First-principles data

[LDA] SmCoGe (samarium cobalt germanide) in P4/nmm, #129: computed bandgap energy = 0.00 eV
[PET-OMat-S (machine-learned potential)] Mg4RhNiAuAg in P3m1, #156, 3 + 3 superlattice: cell volume per atom = 16.4 Å³ per atom